Calculated properties

Within r2SCAN with semicore states, a Ga atom (bonded to 4 O at 1.82 to 1.99 Å) in amorphous In-Ga oxide (In:Ga = 1:2) (defect-free, quenched sample 4) (remark: such values missed their lab check; a learned potential made the glass) is found to have a gallium-71 quadrupolar coupling C_Q of -30.8 MHz. Within LAK on r2SCAN geometries, a Ga atom (bonded to 4 O; to 5 O without the defect; 3.51 Å from the defect) at an O vacancy holding two H (charge 0; as two H on metals; the missing O was bonded to 3 Ga; nearest metals Ga at 1.7 Å, Ga at 1.9 Å, Ga at 2.0 Å, Ga at 3.2 Å and Zn at 3.2 Å) in Ga-Zn-O in the amorphous phase (Ga:Zn at. ratio 5:1) (remark: such values missed their lab check; a learned potential made the glass; includes a lasting rearrangement of the glass) is found to have a gallium-71 quadrupolar coupling C_Q of 21.1 MHz. A Ga atom (bonded to 4 O; 3.89 Å from the defect) at an O vacancy with one H 4.1 Å away (charge -1; as H on metal; the missing O was bonded to 2 Ga and 1 Zn; the metals nearest to the vacant site are In at 2.0 Å, In at 2.1 Å, In at 2.4 Å, Ga at 2.8 Å and Ga at 3.5 Å) in amorphous InGaZnO4 (a-InGaZnO4) was studied in r²SCAN (remark: such values missed their lab check; a learned potential made the glass; it may ionize in a larger cell; metals trap two of the electrons, and in HSE06 such forms are almost never as stable as charge +1), where its gallium-71 quadrupolar coupling C_Q equals -25.9 MHz and its electric field gradient asymmetry parameter equals 0.11. Within LAK on r2SCAN geometries, a Ga atom (bonded to 4 O; to 5 O without the defect; 2.28 Å from the defect) at an O vacancy holding two H (charge +2; as one H on metal and a hydroxyl; the missing O was bonded to 2 Ga and 2 Zn; nearest metals Zn at 1.5 Å, Ga at 1.9 Å, Zn at 2.2 Å, Ga at 2.3 Å and Ga at 3.3 Å) in a-In–Ga–Zn–O with cation ratio In:Ga:Zn = 1:3:2 (remark: such values missed their lab check; a learned potential made the glass) is found to have a gallium-71 quadrupolar coupling C_Q of 22.3 MHz. Within LAK on r2SCAN geometries, a Ga atom (bonded to 5 O at 1.86 to 1.99 Å) in In-Ga-O in the amorphous phase (In:Ga at. ratio 2:1) (defect-free, quenched sample 4) (remark: such values missed their lab check; a learned potential made the glass) is found to have a gallium-71 quadrupolar coupling C_Q of 10.1 MHz. A Ga atom (bonded to 4 O at 1.79 to 1.99 Å) in Ga-Zn-O in the amorphous phase (Ga:Zn at. ratio 1:2) (defect-free, quenched sample 6) was studied in LAK on r2SCAN geometries (remark: such values missed their lab check; a learned potential made the glass), where its gallium-71 quadrupolar coupling C_Q equals 28.5 MHz. A Ga atom (bonded to 4 O at 1.83 to 1.89 Å) in amorphous Ga-Zn oxide (Ga:Zn = 1:5) (defect-free, quenched sample 7) was studied in r2SCAN with semicore states (remark: such values missed their lab check; a learned potential made the glass), where its gallium-71 quadrupolar coupling C_Q equals -14.1 MHz. A Ga atom (bonded to 4 O; 3.99 Å from the defect) at interstitial H (charge +1; as a hydroxyl; nearest metals Ga at 2.6 Å, In at 2.7 Å, In at 2.7 Å, Zn at 3.2 Å and Ga at 3.2 Å) in amorphous In-Ga-Zn oxide (In:Ga:Zn = 2:3:1) was studied in LAK on r2SCAN geometries (remark: such values missed their lab check; a learned potential made the glass; includes a lasting rearrangement of the glass), where its gallium-71 quadrupolar coupling C_Q equals -11.7 MHz. Within HSE06 on r2SCAN geometries, a Ga atom (bonded to 4 O; 3.00 Å from the defect) at interstitial H (charge +1; as a hydroxyl; nearest metals Zn at 2.4 Å, Zn at 2.4 Å, In at 2.7 Å, In at 2.9 Å and Ga at 3.0 Å) in a-In–Ga–Zn–O with cation ratio In:Ga:Zn = 3:1:1 (remark: such values missed their lab check; a learned potential made the glass) is found to have a gallium-71 quadrupolar coupling C_Q of 22.5 MHz. A Ga atom (bonded to 4 O; 3.74 Å from the defect) at an O vacancy holding one H (charge +1; as H on metal; the missing O was bonded to 2 Ga and 1 Zn; nearest metals Ga at 1.6 Å, Zn at 1.9 Å, Ga at 2.1 Å, Zn at 3.4 Å and Zn at 3.7 Å) in Ga-Zn-O in the amorphous phase (Ga:Zn at. ratio 2:1) was studied in r²SCAN (remark: such values missed their lab check; a learned potential made the glass), where its gallium-71 quadrupolar coupling C_Q equals 13.0 MHz and its electric field gradient asymmetry parameter equals 0.74. A Ga atom (bonded to 4 O at 1.82 to 1.89 Å) (the highest in coupling of 3 such) in amorphous In-Ga-Zn oxide (In:Ga:Zn = 1:2:1) (defect-free, quenched sample 6) was studied in r2SCAN with semicore states (remark: such values missed their lab check; a learned potential made the glass), where its gallium-71 quadrupolar coupling C_Q equals 26.5 MHz. Within r²SCAN, a Ga atom (bonded to 5 O; 2.50 Å from the defect) at interstitial H (charge +1; as a hydroxyl; nearest metals In at 2.5 Å, In at 2.5 Å, Ga at 2.5 Å, Ga at 2.5 Å and In at 2.9 Å) in a-In–Ga–Zn–O with cation ratio In:Ga:Zn = 2:1:1 (remark: such values missed their lab check; a learned potential made the glass) is found to have a gallium-71 quadrupolar coupling C_Q of -19.1 MHz and an electric field gradient asymmetry parameter of 0.60. Within LAK on r2SCAN geometries, a Ga atom (bonded to 4 O; 2.91 Å from the defect) at interstitial H (charge -1; as H on metal; nearest metals Ga at 1.5 Å, In at 2.5 Å, Ga at 2.8 Å, Ga at 2.9 Å and Ga at 3.2 Å) in In-Ga-O in the amorphous phase (In:Ga at. ratio 1:5) (remark: such values missed their lab check; a learned potential made the glass; usually not the lowest form at this charge) is found to have a gallium-71 quadrupolar coupling C_Q of 20.2 MHz. A Ga atom (bonded to 4 O; 3.19 Å from the defect) at interstitial H (charge -1; as H on metal; nearest metals Ga at 1.6 Å, Zn at 1.7 Å, Zn at 2.7 Å, Ga at 2.7 Å and Ga at 3.2 Å) in Ga-Zn-O in the amorphous phase (Ga:Zn at. ratio 1:1) was studied in r²SCAN (remark: such values missed their lab check; a learned potential made the glass; usually not the lowest form at this charge; includes a lasting rearrangement of the glass), where its gallium-71 quadrupolar coupling C_Q equals 13.9 MHz and its electric field gradient asymmetry parameter equals 0.62. A Ga atom (bonded to 5 O at 1.87 to 2.08 Å) in amorphous Ga2O3 (a-Ga2O3) (defect-free, quenched sample 8) was studied in r2SCAN with semicore states (remark: such values missed their lab check; a learned potential made the glass), where its gallium-71 quadrupolar coupling C_Q equals 32.5 MHz. A Ga atom (bonded to 4 O at 1.83 to 1.89 Å) (the higher in coupling of 2 such) in a-In–Ga–Zn–O with cation ratio In:Ga:Zn = 1:4:1 (defect-free, quenched sample 3) was studied in r2SCAN with semicore states (remark: such values missed their lab check; a learned potential made the glass), where its gallium-71 quadrupolar coupling C_Q equals -14.2 MHz. Within HSE06 on r2SCAN geometries, a Ga atom (bonded to 4 O; 3.92 Å from the defect) at an O vacancy holding one H (charge +1; as H on metal; the missing O was bonded to 3 In and 1 Zn; nearest metals In at 2.2 Å, In at 2.3 Å, Zn at 2.5 Å, In at 2.6 Å and Ga at 3.3 Å) in a-In–Ga–Zn–O with cation ratio In:Ga:Zn = 4:1:1 (remark: such values missed their lab check; a learned potential made the glass) is found to have a gallium-71 quadrupolar coupling C_Q of 22.3 MHz. Within LAK on r2SCAN geometries, a Ga atom (bonded to 4 O at 1.81 to 1.84 Å) in amorphous In-Ga-Zn oxide (In:Ga:Zn = 2:1:3) (defect-free, quenched sample 3) (remark: such values missed their lab check; a learned potential made the glass) is found to have a gallium-71 quadrupolar coupling C_Q of 9.4 MHz. Within r²SCAN, a Ga atom (with a share of the trapped electrons; neighbours O at 1.88, 1.90 and 1.95 Å; nearest metal In at 2.70 Å; 4.09 Å from the defect) at interstitial H (charge -1; as a hydroxyl; nearest metals Ga at 2.3 Å, Ga at 2.5 Å, In at 2.6 Å, Ga at 2.6 Å and In at 2.9 Å) in In-Ga-O in the amorphous phase (In:Ga at. ratio 1:1) (remark: such values missed their lab check; a learned potential made the glass; metals trap two of the electrons, and in HSE06 such forms are almost never as stable as charge +1; includes a lasting rearrangement of the glass) is found to have a gallium-71 quadrupolar coupling C_Q of -14.5 MHz and an electric field gradient asymmetry parameter of 0.73. A Ga atom (bonded to 4 O; to 6 O without the defect; 2.49 Å from the defect) at an O vacancy (charge +2; the missing O was bonded to 1 In, 2 Ga and 1 Zn; nearest metals Zn at 2.4 Å, Ga at 2.5 Å, In at 2.8 Å, Ga at 2.9 Å and Ga at 3.5 Å) in a-In–Ga–Zn–O with cation ratio In:Ga:Zn = 3:2:1 was studied in LAK on r2SCAN geometries (remark: such values missed their lab check; a learned potential made the glass), where its gallium-71 quadrupolar coupling C_Q equals -13.6 MHz.